Within rMS-RPBEl, In substituting for Zn (site 1 of 2) in AgZn2Ga (space group R3m) (25% In) is found to have an electronic DOS in a window of about ±0.4 eV centered on the Fermi energy of 0.294 states/eV per atom.
Within DFT (PBEsol), MnNi2O4 (space group Fd-3m) (remark: doubtful: two programs disagree under PBEsol) is found to have a magnetic moment per atom of 0.00 μB/atom.
The (11$\bar{2}$0) facet of Al3 Ga1 P1 Sb3 (space group R3m, No. 160) (10.6 Å film) was studied in DFT-LDA, where its electron affinity equals 4.44 eV.
the Mg-Hf-Zr-Ni compound Mg$_{4}$HfZr$_{3}$Ni$_{8}$ (space group I4/mmm, No. 139) was studied in PET-OMat-S (machine-learned potential), where its bulk elastic modulus equals 113 GPa.
A freestanding sheet of lanthanum tin iodide La$_{2}$SnI$_{2}$ (space group P$\bar{3}$m1, No. 164) (3 layers) was studied in LAK, where its electron affinity equals 4.18 eV.
Within PET-OMat-S (machine-learned potential), Pb5 S3 Se3 Sn1 (space group Cm, No. 8) is found to have an E$_{form}$ of -0.53 eV/atom.
A neutral Zn-site vacancy ($\mathrm{V_{Zn}}$) in spinel zinc cobaltite (28-atom cell, from the pure elements) was studied in DFT (PBEsol), where its formation energy E$_{f}$ equals 3.02 eV.
Within r2SCAN+rVV10, As1 P5 Sr8 (space group I$\bar{4}$, No. 82) is found to have an electronic DOS in a window of about ±0.4 eV centered on the Fermi energy of 0.849 states/eV per atom.
Within DFT (PBEsol), the (010) surface of Pt3S2Se2Te2 (space group Cm) (7.7 Å film) is found to have a work function Φ of 5.13 eV.
Within DFT (PBEsol), a Nb substitutional on Ti ($\mathrm{Nb_{Ti}}$) (3-fold site) in Ti$_{3}$C$_{2}$Si MAX phase (1 in 24) is found to have an electronic DOS in a window of about ±0.4 eV centered on the Fermi energy of 0.302 states/eV per atom.
Within HSE06 hybrid DFT, Al2 As1 Hf4 Ni4 Sb1 (space group I$\bar{4}$, No. 82) is found to have a volume of 17.3 Å³ per atom.
Within optB88-vdW, the (001) facet of yttrium silver selenide YAgSe$_{2}$ (space group P2$_{1}$2$_{1}$2$_{1}$, No. 19) (13.6 Å film) is found to have an ionization energy of 6.11 eV.
A neutral Pd-site vacancy ($\mathrm{V_{Pd}}$) (site 1 of 4) in La-Pd-In compound LaPd$_{9}$In$_{2}$ (space group P4/mmm, No. 123) (24-atom cell) was studied in DFT (PBEsol), where its electronic DOS in a window of about ±0.4 eV centered on the Fermi energy equals 0.670 states/eV per atom.
Within HSE06 hybrid DFT, Li5Cu (space group Amm2) is found to have an electronic DOS in a window of about ±0.4 eV centered on the Fermi energy of 0.332 states/eV per atom.
Within HISS, a Hg substitutional on Cd ($\mathrm{Hg_{Cd}}$) (next to 4 Te) in Cd2 Mg2 Se1 Te3 (space group R3m, No. 160) (1 in 8) is found to have a theoretical largest spacing between adjacent energy levels near the Fermi level of 1.723 eV and a theoretical HOMO-LUMO energy gap ΔE$_{HL}$ of 1.723 eV.
Within HISS, the (010) surface of Fe2Zr3Si4 (space group C2/m) (3.9 Å film) is found to have a work function Φ of 3.61 eV.
the Y-Au-Ag compound YAu$_{4}$Ag$_{2}$ (space group I4/mmm, No. 139) was studied in PET-OMAD-S (machine-learned potential), where its volume equals 18.7 Å³ per atom.
The (110) facet of titanium selenide Ti$_{5}$Se$_{4}$ (space group I4/m, No. 87) (20.3 Å film) was studied in HSE06 hybrid DFT (remark: doubtful: it includes the strain energy of another functional's geometry), where its surface energy equals 0.54 J/m^2.
Within DFT (PBEsol), the (101) surface of Pd5Ni (space group P4/mmm) (7.9 Å film) is found to have a magnetic moment per atom of 0.41 μB/atom.
Within DFT (PBEsol), cadmium diarsenide (space group P2$_{1}$/c, No. 14) is found to have a volume of 26.9 Å³ per atom.
An As substitutional on S ($\mathrm{As_{S}}$) (5-fold site) in lanthanum gold sulfide LaAuS$_{2}$ (space group Pbcm, No. 57) (1 in 16) was studied in TM (remark: doubtful: it includes the strain energy of another functional's geometry), where its substitution energy E$_{sub}$ equals 2.61 eV.
Within DFT-LDA, As substituting for Si (next to 3 Si, 5 Ta and 2 V) in Ta4V2Si5 (space group C2/c) (1 in 20) (remark: doubtful: it includes the strain energy of another functional's geometry) is found to have a substitution energy E$_{sub}$ of 0.65 eV.
the yttrium zinc germanide Y$_{2}$ZnGe (space group C2/m, No. 12) was studied in r2SCAN meta-GGA, where its volume equals 22.3 Å³ per atom.
The (001) facet of I1 Na1 O4 (space group C2/c, No. 15) (11.7 Å film) was studied in PBEsol+D3(BJ), where its ionization energy equals 8.18 eV.